HSE run on Ga₂InP₂As (P3m1), C-for-As substitution (site 2 of 2), 1 in 6 finished: computed largest eigenvalue gap in the neighborhood of the Fermi level = 1.446 eV, computed highest occupied to lowest unoccupied eigenvalue gap = 0.000 eV
MACE-MPA-0 (machine-learned potential) run on Cs2LiAgBr2Cl2 (Pmm2) finished: cell volume per atom = 34.3 Å³ per atom
r²SCAN+rVV10 run on Sc2S3 (R-3c) finished: cell volume per atom = 21.0 Å³ per atom
optB88-vdW run on Hf9Zr3N5F (P-1), close pair finished: mean density of states in a window of roughly ±0.4 eV centred on EF = 0.607 states/eV per atom
HSE12s run on Cu₂SrB₂O₆ (I4/mcm), Ba-for-Sr substitution, 1 in 4 (remark: not the ground state) finished: computed largest eigenvalue gap in the neighborhood of the Fermi level = 4.732 eV, computed highest occupied to lowest unoccupied eigenvalue gap = 4.732 eV, total spin magnetic moment of the cell = 8 Bohr magnetons, largest atomic spin magnetic moment = 0.772 Bohr magnetons
BEEF-vdW run on Mo₃TaTi (010) (Fmm2), 9.1 Å film (remark: doubtful: the average over energy may be far from the value at the Fermi level itself, and can even change the other way) finished: mean density of states in a window of roughly ±0.2 eV centred on EF = 1.038 states/eV per atom
r²SCAN run on InGa2N2As (P3m1), neutral In-on-As antisite, 24-atom cell finished: mean outward displacement of first-shell atoms from the defect site = 0.118 Å, max. displacement of host atoms = 0.202 Å
GGA-PBEsol run on MnInScSe₃ (110) (Cmcm), 11.1 Å film (remark: not the ground state) finished: work function Φ = 4.65 eV